{"formula": "LaScBi2O6", "sg": "R3", "case": "N substituting for O (site 2 of 2), 1 in 24", "xc": "HSE", "lattice constant a [Å]": 6.005, "lattice constant c [Å]": 15.31, "mean distance from the doped site to its 4 nearest neighbours [Å]": 2.373, "change in volume per atom [%]": 1.093}
{"formula": "monoclinic Zn8RhSc3", "sg": "No. 8", "xc": "r²SCAN", "lattice constant a [Å]": 8.782, "lattice constant b [Å]": 5.070, "lattice constant c [Å]": 8.874}
{"formula": "kesterite ZnCu2GeTe4", "case": "Cl on the Te site (Cl_Te), 1 out of 16", "xc": "r²SCAN", "lattice constant a [Å]": 5.985, "lattice constant c [Å]": 12.08, "mean distance from the doped site to its 4 nearest neighbours [Å]": 2.626, "change in volume per atom [%]": -0.599}
{"formula": "CuInGa3", "sg": "P21/m", "xc": "r²SCAN", "lattice constant a [Å]": 6.323, "lattice constant b [Å]": 3.957, "lattice constant c [Å]": 7.624, "density [g/cm³]": 7.232, "mean distance to the nearest neighbour [Å]": 2.567, "β of the conventional cell [°]": 111.1}
{"formula": "orthorhombic In2CdSe4", "sg": "No. 42", "case": "Pb on the In site (Pb_In) (site 2 of 2), 1 out of 8", "xc": "r²SCAN", "lattice constant a [Å]": 8.311, "lattice constant b [Å]": 8.317, "lattice constant c [Å]": 24.06, "mean distance from the doped site to its 4 nearest neighbours [Å]": 2.793, "change in volume per atom [%]": 1.556}
{"formula": "trigonal Ag2SrBaSb2", "sg": "No. 164", "case": "Sn on the Sb site (Sn_Sb), 1 out of 8", "xc": "r²SCAN", "lattice constant a [Å]": 4.803, "lattice constant c [Å]": 9.101, "mean distance from the doped site to its 3 nearest neighbours [Å]": 2.744, "change in volume per atom [%]": 0.517}
{"formula": "rhombohedral CdPb3S2Se2", "sg": "No. 166", "case": "Ga on the Cd site (Ga_Cd), 1 out of 4", "xc": "r²SCAN", "lattice constant a [Å]": 4.190, "lattice constant c [Å]": 41.25, "mean distance from the doped site to its 6 nearest neighbours [Å]": 2.787, "change in volume per atom [%]": -0.458}
{"formula": "orthorhombic Sc4Sb3Te", "sg": "No. 65", "case": "Y on the Sc site (Y_Sc) (next to 5 Sb and 1 Te), 1 out of 16", "xc": "r²SCAN", "lattice constant a [Å]": 8.353, "lattice constant b [Å]": 11.81, "lattice constant c [Å]": 4.175, "mean distance from the doped site to its 6 nearest neighbours [Å]": 3.028, "change in volume per atom [%]": 1.127}
{"formula": "Ra2LuMoO6", "sg": "I4/mmm", "xc": "r²SCAN", "lattice constant a [Å]": 5.944, "lattice constant c [Å]": 8.404}
{"formula": "RbAg3Br6", "sg": "P1", "case": "Cl substituting for Br (site 2 of 6), 5.56% Cl", "xc": "r²SCAN", "lattice constant a [Å]": 7.282, "lattice constant b [Å]": 7.283, "lattice constant c [Å]": 7.345, "mean distance from the doped site to its 2 nearest neighbours [Å]": 2.589, "change in volume per atom [%]": -0.425}
{"formula": "Ba2NiF6", "sg": "P-3m1", "xc": "HSE", "lattice constant a [Å]": 5.778, "lattice constant c [Å]": 4.520, "density [g/cm³]": 5.684, "mean distance to the nearest neighbour [Å]": 2.180, "shortest distance between two atoms [Å]": 2.009}
{"formula": "BaAg2TiF8", "sg": "P2/m", "case": "In substituting for Ti, 1 in 4", "xc": "r²SCAN", "lattice constant a [Å]": 4.525, "lattice constant b [Å]": 7.616, "mean distance from the doped site to its 6 nearest neighbours [Å]": 2.096, "change in volume per atom [%]": -0.473}